Q: What does PBEsol give for InNiRuSc in No. 216?
A: The elastic constant C44 is 81.25 GPa, the Drude plasma energy (mean over directions) is 3.090 eV, the resistivity times mean free path, ρλ (mean over directions) is 23.48 10⁻¹⁶ Ω m², the Poisson's ratio (Hill average) is 0.320, the longitudinal speed of sound in a polycrystal is 5.275 km/s and the transverse speed of sound in a polycrystal is 2.712 km/s.